Simulation summary

* Ta2NbC3 (P-3m1), neutral C vacancy (site 3 of 3), 48-atom cell: HSE12s density of states within about 0.4 eV of the Fermi level 0.286 states/eV per atom
* rhombohedral Mg₄IrRh₃ (R-3m), Al at the Mg position (Al(Mg)) (next to 3 Ir and 5 Rh), 1 out of 16: r²SCAN+rVV10 density of states within about 0.4 eV of the Fermi level 0.655 states/eV per atom
* trigonal BiCo₂F₉ (P321): r2SCAN (remark: not the ground state; doubtful: the cell's symmetry or starting geometry may have kept it from a lower structure) density of states within about 0.4 eV of the Fermi level 0.392 states/eV per atom, spin polarisation near the Fermi level -92.91 %
* Sc3Ru2In3 (P31m), neutral In-on-Sc antisite, 24-atom cell: r²SCAN+SOC density of states within about 0.4 eV of the Fermi level 0.639 states/eV per atom
* NbO-type WN, O at the N position (O(N)), 1 out of 12: rMS-RPBEl density of states within about 0.4 eV of the Fermi level 0.288 states/eV per atom
* orthorhombic CdWSe₄ (Pnc2): PBEsol density of states within about 0.4 eV of the Fermi level 0.419 states/eV per atom
* A15 V₃Ir, Li at the Ir position (Li(Ir)), 1 out of 8: r2SCAN density of states within about 0.4 eV of the Fermi level 0.787 states/eV per atom
* orthorhombic Ba₃Mg₄Au₄ (Immm), neutral vacancy on the Au sublattice (V(Au)) (next to 3 Ba and 6 Mg), 33-atom supercell: r²SCAN+SOC density of states within about 0.4 eV of the Fermi level 0.548 states/eV per atom
* Nb4N5 (I4/m), P substituting for N (5-fold site), 1 in 20: r²SCAN+D3(BJ) density of states within about 0.4 eV of the Fermi level 0.237 states/eV per atom
* Cu3Au-type Pt₃In, Pb at the In position (Pb(In)), 25% Pb substitution: r²SCAN+rVV10 density of states within about 0.4 eV of the Fermi level 0.592 states/eV per atom
* V15Ru (Pm-3m), neutral V vacancy (site 1 of 4), 32-atom cell: HSE06 density of states within about 0.4 eV of the Fermi level 0.962 states/eV per atom
* rhombohedral Cu₂Ni₃Ge₂ (R-3m), neutral H at an interstitial site (Hᵢ), 28-atom supercell: HSE06 density of states within about 0.4 eV of the Fermi level 0.276 states/eV per atom
* Sc2SeS (R3m), neutral Sc vacancy (site 2 of 2), 52-atom cell: AM05 (remark: doubtful: the average over energy may be far from the value at the Fermi level itself, and can even change the other way) density of states within about 0.4 eV of the Fermi level 0.359 states/eV per atom
* fluorite-type PtAl₂ (Fm-3m), vanadium at the Pt position, 1 out of 8: SCAN density of states within about 0.4 eV of the Fermi level 0.410 states/eV per atom, spin polarisation near the Fermi level -2.10 %, net spin moment of the cell 4.446 μB, largest spin moment on one atom 2.899 μB
* trigonal Hf₂Zr₂TaS₁₀ (P-3m1): optB88-vdW density of states within about 0.4 eV of the Fermi level 0.220 states/eV per atom
* Hf2ZrS4Te2 (P-3m1), neutral Te-on-S antisite (next to 3 Hf), 36-atom cell: rVV10 density of states within about 0.4 eV of the Fermi level 0.269 states/eV per atom